{"compound": "Er5(BO3)2F9", "space_group": "C2/c", "method": "r2SCAN", "average Bader volume per Er atom [Å3]": 11.8, "average Bader volume per B atom [Å3]": 1.3, "average Bader volume per O atom [Å3]": 12.0, "average Bader volume per F atom [Å3]": 12.1}
{"compound": "Ca2ScAlSe5", "space_group": "Cmc21, No. 36", "method": "r2SCAN + spin-orbit coupling", "hole-band spin splitting [meV]": 0.00, "conduction-band spin splitting [meV]": 0.00}
{"compound": "Ti6Pd5Au", "space_group": "Cmmm, No. 65", "method": "r2SCAN", "resistivity × MFP, worst axis [×10⁻¹⁶ Ω m²]": 10.6}
{"compound": "Rh3Si4", "space_group": "Pnma, No. 62", "experimental value": "density = 7.1 g/cm³ (Rh3Si4 type)", "method": "r2SCAN", "shear modulus [GPa]": 101, "modulus of elasticity [GPa]": 258, "Poisson's ratio ν": 0.28, "density [g/cm3]": 7.04, "K [GPa]": 196, "elastic anisotropy (universal index)": 0.19}